Simulation summary

monoclinic BaMo2TeO9 by r2SCAN+rVV10 → formation energy -2.22 eV per atom
yttrium bismuth niobium oxide Y12Bi3NbO28 (space group C2/m), (101) face by r2SCAN → surface energy 0.89 J/m²
keutschite (AgCu2AsS4) by an optimally tuned hybrid (PBE-based, with a spin-orbit correction) → calculated excess of the least direct gap over the band gap, by the optimally tuned hybrid 0.00 eV
magnesium cadmium selenide Mg2CdSe3 (space group I-4m2) by HSE06 → calculated band gap 2.81 eV